DFT results

compound, space group, case, theory, remark, result
monoclinic HfO2, P21/c, "interstitial B, net spin 1 μB at charge +2 and 0 μB at charge +1, in a metastable form at charge +2", HSE06, "one charge is never the lowest (negative U); the host also self-traps holes; such barriers missed their lab check, and real ones can be far lower", "Eb,p (classical, CC diagram, q = +1 before capture) 0.51 eV; Marcus-theory energy barrier to hole capture, initial charge +1 0.44 eV"
β-silicon nitride, -, "Hᵢ center, net spin 1 μB at charge 0 and 0 μB at charge -1, in a metastable form at charge 0", HISS, "one charge is never the lowest (negative U); from an extrapolated curve; such barriers missed their lab check, and real ones can be far lower", "Eb,p (classical, CC diagram, q = -1 before capture) 0.12 eV"
silicon-I, -, "Mn_Si center, net spin 4 μB at charge -1 and 5 μB at charge -2", DD-r2SCAN, "such barriers missed their lab check, and real ones can be far lower", "height of the crossing point above the initial-state minimum in the configuration coordinate diagram, electron capture at q = -1 0.00 eV; Eb (Marcus), electron capture, q = -1 0.00 eV; Marcus-theory energy barrier to hole capture, initial charge -2 2.21 eV"
4H-silicon carbide, -, "(F_C + V_Si) complex, on the hexagonal site of Si and the quasi-cubic site of C, net spin 2 μB at charge +1 and 1 μB at charge 0, in a metastable form at charge 0", DD-r2SCAN, "from an extrapolated curve; such barriers missed their lab check, and real ones can be far lower", "height of the crossing point above the initial-state minimum in the configuration coordinate diagram, electron capture at q = +1 0.82 eV"
wurtzite gallium(III) nitride, -, "Moᵢ center, net spin 3 μB at charge +3 and 2 μB at charge +2", r2SCAN, "from an extrapolated curve; such barriers missed their lab check, and real ones can be far lower", "height of the crossing point above the initial-state minimum in the configuration coordinate diagram, electron capture at q = +3 0.19 eV"